formula & case & theory & smallest Si-Cu spacing around the Si solute [angstrom] & smallest Si-Al spacing around the Si solute [angstrom] & Bader charge on the Si solute atom [e] & volume of the Voronoi polyhedron around the Si solute [Å3] \\
\hline
CuAl2 (θ phase) (211) twin boundary with Si on Cu sites & most stable site, one solute atom per 0.74 nm² & r²SCAN & 2.33 & 2.60 & -1.50 & 13.3 \\